First-principles data

crystal & symmetry & system & functional & result & expt. \\
\hline
CaTiO$_{3}$ & Pbcm, orthorhombic & - & r²SCAN & electronic permittivity by r2SCAN 5.36 & CaTiO3 (Pnma): electronic permittivity = 6 (from n squared) \\
BaLu$_{2}$CuO$_{5}$ & Pnma, orthorhombic & temperature: 300 & Boltzmann equation in PET-OMat, on a structure that the potential relaxed and DFT didn't & share of the lattice thermal conductivity that is tunnelling between modes at 300 K by the Boltzmann equation in a learned potential 15.69 %; share of the heat-carrying phonons' scattering that is by four-phonon collisions at 300 K by the Boltzmann equation in a learned potential 5.8 %; free path beyond which half of the heat is carried at 300 K by the Boltzmann equation in a learned potential 34.4 nm; lattice thermal conductivity along a at 300 K by the Boltzmann equation in a learned potential 3.67 W/(m K); lattice thermal conductivity along b at 300 K by the Boltzmann equation in a learned potential 3.10 W/(m K); lattice thermal conductivity along c at 300 K by the Boltzmann equation in a learned potential 3.27 W/(m K) & - \\
TlSbSiO$_{5}$ & R$\bar{3}$, rhombohedral & - & r2SCAN+rVV10 & energy of formation -2.02 eV per atom & - \\
Be$_{3}$As$_{2}$Se$_{2}$ & I4$_{1}$/amd, tetragonal & - & r²SCAN & bulk modulus 78 GPa & - \\